Simulation summary

Task: estimate the band alignment in G0W0 (on r2SCAN's bands) result for a (100)-oriented surface of MgS3Zn2 (Cmc2_1).
Answer: G0W0 ionization potential 7.77 eV

Task: estimate the band alignment in G0W0 (on r2SCAN's bands) result for the (001) surface of Au3SnP7 (P21/m).
Answer: G0W0 ionization potential 5.09 eV and E_vac − E_CBM (G0W0, most stable face) 4.75 eV

Q: What does band alignment in G0W0 (on r2SCAN's bands) give for a (110)-oriented surface of pyrochlore Nd2O7Pt2 (remark: a learned potential puts a cut that couldn't be used 0.15 J/m² lower; 4f levels left out)?
A: The G0W0 ionization potential is 5.87 eV and the E_vac − E_CBM (G0W0, most stable face) is 3.22 eV.

Task: estimate the band alignment in G0W0 (on r2SCAN's bands) result for a (211)-oriented surface of pyrochlore O7Pr2Sn2 (atoms: as cut) (remark: 4f levels left out).
Answer: G0W0 ionization potential 6.72 eV and EA (G0W0) 1.73 eV